First-principles data

At the B3LYP-D4/C-PCM level, the fourth intermediate in the aqueous cleavage of the Zr-O bond of Zr(OH)3-OZr(OH)3 (a cluster model of ZrO2) by H3PO4 (no further explicit waters, etchant at 1 mol/L, a path on which the metal first binds the new group; at this point: with the bond whole and a new group other than water on the metal) shows a Zr-O distance (bond to the leaving group) of 2.131 Å.